First-principles data

r2SCAN+U gives a (01-15) slab of Sr3Mn2O8 in R-3m (top layer O, then 2 O) an outward shift δz of outer O atoms with respect to mid-slab of 0.07 angstrom.